Task: estimate the PBE0-D4//rev-vdW-DF2 result for solid W(C12H21N2)2(NtBu)O (C12H21N2 has SMILES Cc1c(C(C)(C)C)n[n-]c1C(C)(C)C) (P1̄ molecular solid, 4 f.u. in each primitive cell, hypothetical packing borrowed from the analogous molybdenum compound) (remark: the same calculation in rev-vdW-DF2 missed its lab check on differences between like compounds).
Answer: static energy of sublimation ΔE_sub, phonons and molecular vibrations excluded 136.9 kJ mol⁻¹, subl. enthalpy (298 K, ΔE_static − 2RT approximation) 131.9 kJ mol⁻¹ and van der Waals (D4) contribution to the static-lattice sublimation energy 162.4 kJ mol⁻¹

Q: What does r2SCAN-D4//rev-vdW-DF2 give for solid Mo(C12H10N3)2(NtBu)2 (C12H10N3 has SMILES c1ccc(N=N[N-]c2ccccc2)cc1) (molecular crystal, space group P21/c, 4 formula units per primitive cell) (remark: the same calculation in rev-vdW-DF2 missed its lab check on differences between like compounds)?
A: The static energy of sublimation ΔE_sub, phonons and molecular vibrations excluded is 165.5 kJ mol⁻¹, the subl. enthalpy (298 K, ΔE_static − 2RT approximation) is 160.5 kJ mol⁻¹ and the van der Waals (D4) contribution to the static-lattice sublimation energy is 119.0 kJ mol⁻¹.

Q: What does r2SCAN-D4//rev-vdW-DF2 give for solid Zr(hmds)2(NMe2)Cl (molecular crystal, space group P21/c, Z = 8 in the primitive cell) (remark: the same calculation in rev-vdW-DF2 missed its lab check on differences between like compounds)?
A: The static energy of sublimation ΔE_sub, phonons and molecular vibrations excluded is 114.8 kJ mol⁻¹, the subl. enthalpy (298 K, ΔE_static − 2RT approximation) is 109.9 kJ mol⁻¹ and the van der Waals (D4) contribution to the static-lattice sublimation energy is 83.9 kJ mol⁻¹.

Q: What does rev-vdW-DF2 give for solid In(C4H10NO)(tBu)2 (C4H10NO has SMILES CNCCC[O-]) (molecular crystal, space group Pbcn, 8 formula units per primitive cell, hypothetical packing copied from the Ga analogue) (remark: this method missed its lab check on differences between like compounds; this functional's sublimation energies depend on the pseudopotentials)?
A: The static energy of sublimation ΔE_sub, phonons and molecular vibrations excluded is 126.3 kJ mol⁻¹, the subl. enthalpy (298 K, ΔE_static − 2RT approximation) is 121.3 kJ mol⁻¹, the E_coh (relative to isolated molecules at the in-crystal geometry) is 141.0 kJ mol⁻¹ and the energy change upon gas-phase geometry optimization of a molecule extracted from the crystal is -14.7 kJ mol⁻¹.

Task: estimate the PBE0-D4//rev-vdW-DF2 result for solid Ni(C14H14) (C14H14 has SMILES C(=CCc1cc[cH-]c1)Cc1cc[cH-]c1) (molecular crystal, space group P21/c, Z = 8 in the primitive cell) (remark: the same calculation in rev-vdW-DF2 missed its lab check on differences between like compounds).
Answer: static energy of sublimation ΔE_sub, phonons and molecular vibrations excluded 90.1 kJ mol⁻¹, subl. enthalpy (298 K, ΔE_static − 2RT approximation) 85.1 kJ mol⁻¹ and van der Waals (D4) contribution to the static-lattice sublimation energy 98.2 kJ mol⁻¹

Task: estimate the r2SCAN+rVV10//rev-vdW-DF2 result for solid Fe(C8H18N3)2(tmeda) (C8H18N3 has SMILES CC(C)(C)N=N[N-]C(C)(C)C) (molecular crystal, space group C2/c, Z = 2 in the primitive cell) (remark: the same calculation in rev-vdW-DF2 missed its lab check on differences between like compounds).
Answer: static energy of sublimation ΔE_sub, phonons and molecular vibrations excluded 147.2 kJ mol⁻¹ and subl. enthalpy (298 K, ΔE_static − 2RT approximation) 142.2 kJ mol⁻¹

Q: What does r2SCAN-D4//rev-vdW-DF2 give for solid Ga(C8H11N2)2(Me) (C8H11N2 has SMILES CC(C)N=Cc1ccc[n-]1) (P21/c molecular solid, 8 f.u. in each primitive cell, hypothetical packing borrowed from the analogous aluminum compound) (remark: the same calculation in rev-vdW-DF2 missed its lab check on differences between like compounds)?
A: The static energy of sublimation ΔE_sub, phonons and molecular vibrations excluded is 127.1 kJ mol⁻¹, the subl. enthalpy (298 K, ΔE_static − 2RT approximation) is 122.1 kJ mol⁻¹ and the van der Waals (D4) contribution to the static-lattice sublimation energy is 79.6 kJ mol⁻¹.

Q: What does rev-vdW-DF2 give for solid W(iPr-amd)(C3H7N)Cl3 (C3H7N has SMILES CC(C)[N-2]) (molecular crystal, space group P21/c, 8 formula units per primitive cell, an ordered model of a disordered crystal) (remark: this method missed its lab check on differences between like compounds; this functional's sublimation energies depend on the pseudopotentials)?
A: The static energy of sublimation ΔE_sub, phonons and molecular vibrations excluded is 127.6 kJ mol⁻¹, the subl. enthalpy (298 K, ΔE_static − 2RT approximation) is 122.6 kJ mol⁻¹, the E_coh (relative to isolated molecules at the in-crystal geometry) is 133.8 kJ mol⁻¹ and the energy change upon gas-phase geometry optimization of a molecule extracted from the crystal is -6.3 kJ mol⁻¹.

Q: What does r2SCAN-D4//rev-vdW-DF2 give for solid Fe(C5H4I)(C5H5) (C5H4I has SMILES Ic1cc[cH-]c1) (molecular crystal, space group Pc, 4 formula units per primitive cell) (remark: the same calculation in rev-vdW-DF2 missed its lab check on differences between like compounds)?
A: The static energy of sublimation ΔE_sub, phonons and molecular vibrations excluded is 81.6 kJ mol⁻¹, the molar enthalpy of sublimation at T = 298 K is 76.8 kJ mol⁻¹ and the van der Waals (D4) contribution to the static-lattice sublimation energy is 52.0 kJ mol⁻¹.

Task: estimate the rev-vdW-DF2 result for solid Cr(C5H5)(allyl)(CO)2 (molecular crystal, space group P21/c, 8 formula units per primitive cell, an ordered model of a disordered crystal) (remark: this method missed its lab check on differences between like compounds; this functional's sublimation energies depend on the pseudopotentials).
Answer: static energy of sublimation ΔE_sub, phonons and molecular vibrations excluded 94.6 kJ mol⁻¹, molar enthalpy of sublimation at T = 298 K 88.7 kJ mol⁻¹, E_coh (relative to isolated molecules at the in-crystal geometry) 96.8 kJ mol⁻¹ and energy change upon gas-phase geometry optimization of a molecule extracted from the crystal -2.2 kJ mol⁻¹

Q: What does rev-vdW-DF2 give for the sublimation Ti2(dmap)2(OiPr)6(s) → Ti2(dmap)2(OiPr)6(g) (molecular crystal, space group P-1, 2 formula units per primitive cell, hypothetical packing copied from the Zr analogue, an ordered model of a disordered crystal) (remark: this method missed its lab check on differences between like compounds; the molecule's bonding changes as it leaves the crystal; this functional's sublimation energies depend on the pseudopotentials)?
A: The static energy of sublimation ΔE_sub, phonons and molecular vibrations excluded is 144.5 kJ mol⁻¹, the subl. enthalpy (298 K, ΔE_static − 2RT approximation) is 139.5 kJ mol⁻¹, the E_coh (relative to isolated molecules at the in-crystal geometry) is 168.8 kJ mol⁻¹ and the energy change upon gas-phase geometry optimization of a molecule extracted from the crystal is -24.3 kJ mol⁻¹.

Q: What does r2SCAN+rVV10//rev-vdW-DF2 give for solid Er(C9H15O2)3(bipy) (C9H15O2 has SMILES CC(C)C(=O)C=C([O-])C(C)C) (molecular crystal, space group P1̄, Z = 4 in the primitive cell) (remark: the same calculation in rev-vdW-DF2 missed its lab check on differences between like compounds)?
A: The static energy of sublimation ΔE_sub, phonons and molecular vibrations excluded is 199.3 kJ mol⁻¹ and the subl. enthalpy (298 K, ΔE_static − 2RT approximation) is 194.3 kJ mol⁻¹.

Q: What does r2SCAN+rVV10//rev-vdW-DF2 give for the sublimation 1/2 Zr2(C7H17N2O)2(OiPr)6(s) → ZrC16H38N2O4(g) (C7H17N2O has SMILES CN(C)CC([O-])CN(C)C) (molecular solid, space group C2/c, 4 f.u. per primitive cell, ordered approximation to the disordered crystal) (remark: the same calculation in rev-vdW-DF2 missed its lab check on differences between like compounds)?
A: The static energy of sublimation ΔE_sub, phonons and molecular vibrations excluded is 187.3 kJ mol⁻¹ and the subl. enthalpy (298 K, ΔE_static − 2RT approximation) is 182.4 kJ mol⁻¹.

Q: What does r2SCAN-D4//rev-vdW-DF2 give for solid Fe(C19H33)(C5H5) (C19H33 has SMILES CCCCCCCCCCCCCCc1ccc[cH-]1) (molecular crystal, space group C2/c, Z = 4 in the primitive cell) (remark: the same calculation in rev-vdW-DF2 missed its lab check on differences between like compounds)?
A: The static energy of sublimation ΔE_sub, phonons and molecular vibrations excluded is 164.7 kJ mol⁻¹, the subl. enthalpy (298 K, ΔE_static − 2RT approximation) is 159.7 kJ mol⁻¹ and the van der Waals (D4) contribution to the static-lattice sublimation energy is 108.3 kJ mol⁻¹.

Q: What does PBE0-D4//rev-vdW-DF2 give for solid Os(cod)(acac)2 (P21/c molecular solid, 4 f.u. in each primitive cell, hypothetical packing borrowed from the analogous ruthenium compound) (remark: the same calculation in rev-vdW-DF2 missed its lab check on differences between like compounds)?
A: The static energy of sublimation ΔE_sub, phonons and molecular vibrations excluded is 114.4 kJ mol⁻¹, the subl. enthalpy (298 K, ΔE_static − 2RT approximation) is 109.4 kJ mol⁻¹ and the van der Waals (D4) contribution to the static-lattice sublimation energy is 128.2 kJ mol⁻¹.

Q: What does r2SCAN-D4//rev-vdW-DF2 give for solid Hf(C6H6NO)2(OtBu)2 (C6H6NO has SMILES [O-]Cc1ccccn1) (molecular crystal, space group P21/c, 8 formula units per primitive cell, hypothetical packing copied from the Ti analogue) (remark: the same calculation in rev-vdW-DF2 missed its lab check on differences between like compounds)?
A: The static energy of sublimation ΔE_sub, phonons and molecular vibrations excluded is 144.3 kJ mol⁻¹, the subl. enthalpy (298 K, ΔE_static − 2RT approximation) is 139.4 kJ mol⁻¹ and the van der Waals (D4) contribution to the static-lattice sublimation energy is 83.5 kJ mol⁻¹.